Simulation summary

stage-2 C$_{12}$Li, atomically thin sheet, 2 layers by r²SCAN+D3(BJ) → mean nearest-neighbour distance 1.495 Å, distance between the outermost atomic planes 10.67 Å, mean layer spacing 6.967 Å
tetragonal BeCu$_2$I$_4$(101) surface (space group No. 121), 21.0 Å film by DFT-HSE06 → mean nearest-neighbour distance 2.468 Å, height difference between the highest and lowest nuclei in the film 20.09 Å, shortest interatomic distance d$_{min}$ 2.370 Å
monoclinic Au$_3$Ga$_2$Y(100) surface (space group No. 12), 7.6 Å film by DFT-r2SCAN → mean nearest-neighbour distance 2.620 Å, height difference between the highest and lowest nuclei in the film 6.638 Å, shortest interatomic distance d$_{min}$ 2.522 Å
tetragonal Nb$_6$PtW(100) surface (space group No. 139), 6.9 Å film by DFT-r2SCAN → mean nearest-neighbour distance 2.748 Å, height difference between the highest and lowest nuclei in the film 4.693 Å, shortest interatomic distance d$_{min}$ 2.685 Å
Zr5VRu4 (space group P4/mmm), (101) surface, 12.7 Å film by DFT-r2SCAN → mean nearest-neighbour distance 2.737 Å, height difference between the highest and lowest nuclei in the film 12.12 Å, shortest interatomic distance d$_{min}$ 2.552 Å
Nb5Mo4Al (space group P4/mmm), (110) surface, 9.1 Å film by DFT-r2SCAN → mean nearest-neighbour distance 2.685 Å, height difference between the highest and lowest nuclei in the film 7.748 Å, shortest interatomic distance d$_{min}$ 2.613 Å
Y4CuIn (space group P21/m), (010) surface, 7.0 Å film by DFT-r2SCAN → mean nearest-neighbour distance 2.931 Å, height difference between the highest and lowest nuclei in the film 6.531 Å, shortest interatomic distance d$_{min}$ 2.758 Å
monoclinic Mo$_8$Nb$_2$W(001) surface (space group No. 12), 13.6 Å film by DFT-r2SCAN → mean nearest-neighbour distance 2.657 Å, height difference between the highest and lowest nuclei in the film 12.60 Å, shortest interatomic distance d$_{min}$ 2.504 Å